{"formula": "VI2", "sg": "P-3m1", "xc": "rSCAN", "magnetic moment [μB/atom]": 1.00}
{"formula": "AlGa2As3", "sg": "P-4m2", "case": "ε_biax = +3% in the (110) plane", "xc": "DFT (PBEsol)", "lattice strain Δd/d0 of the (110) planes [%]": -2.966}
{"formula": "Zn2YKSb2", "sg": "Pmm2", "case": "at p = 3 GPa", "xc": "DFT (PBE)", "cell length a [angstrom]": 4.225, "b [angstrom]": 4.465, "lattice parameter c [angstrom]": 7.817, "density [g/cm³]": 5.655, "nearest-neighbor distance averaged over all atoms [angstrom]": 2.793, "mean first-shell distance ⟨R⟩ for the Zn site [angstrom]": 2.566}
{"formula": "ZrGe2SiO8", "sg": "C2", "xc": "DFT (PBE)", "ΔHf [eV atom⁻¹]": -2.18}
{"formula": "MgZn2HgSe4", "sg": "Pmm2", "case": "+1% biaxial strain in the (001) plane", "xc": "HSE06@PBE", "theoretical bandgap energy [eV]": 1.52}
{"formula": "ordered In0.75Ga0.25Te", "case": "atomically thin sheet", "xc": "DFT (PBE)", "VBM depth below vacuum [eV]": 5.41}
{"formula": "β-cristobalite SiO2", "sg": "Fd-3m", "case": "uniaxial [001] strain of +2.4%", "xc": "DFT (PBE)", "remark": "doubtful", "hole eff. mass (directional harmonic avg.) [m_e]": 1.400}
{"formula": "MnSiO4", "sg": "Cmmm", "xc": "DFT (PBE)", "max. atomic spin moment ms [Bohr magnetons]": 2.563}
{"formula": "ordered Sn0.5Ge0.5Te", "sg": "Cm", "case": "ε_biax = -1% in the (100) plane", "xc": "PET-OMAD-S (machine-learned potential)", "E_strained − E_unstrained [meV per atom]": 1.117, "average in-plane normal stress (+ tensile, − compressive) [GPa]": -0.535}
{"formula": "ordered SnS1.5Se0.5", "sg": "Pmc21", "xc": "PBE+D3(BJ)", "electron effective mass [m_e]": 0.32}
{"formula": "SnZrCo2H6", "sg": "Amm2", "case": "↑↓↑↓ spin stacking of (100) planes", "xc": "optB86b-vdW", "magnetic moment [μB/atom]": 0.03}
{"formula": "In2PSb", "sg": "R-3m", "xc": "DFT (PBEsol)", "compression modulus [GPa]": 66}
{"formula": "RuIn3", "sg": "P42/mnm", "case": "+1.5% uniaxial strain along [110]", "xc": "DFT (PBE)", "E_strained − E_unstrained [meV per atom]": 1.887, "uniaxial stress σ (positive in tension) [GPa]": 1.758}
{"formula": "Be2CaAs2", "sg": "P-3m1", "case": "+2% axial strain along [0001] at fixed cross-section", "xc": "PET-OMAD-S+D3(BJ) (machine-learned potential)", "E_strained − E_unstrained [meV per atom]": 3.018, "uniaxial stress σ (positive in tension) [GPa]": 2.916}
{"formula": "TiPbO3", "sg": "Amm2", "experiment": "TiPbO3 (distorted CaTiO3 type, P4mm): formation enthalpy -286.5 kcal/mol, or -2.485 eV/atom (298 K)", "xc": "r2SCAN+rVV10", "remark": "doubtful: it includes the strain energy of another functional's geometry", "ΔHf [eV atom⁻¹]": -2.65}
{"formula": "InFe2Sb", "sg": "P-6m2", "xc": "DFT (PBEsol)", "cell length a [angstrom]": 5.239, "lattice parameter c [angstrom]": 8.766, "density [g/cm³]": 8.325, "nearest-neighbor distance averaged over all atoms [angstrom]": 2.617}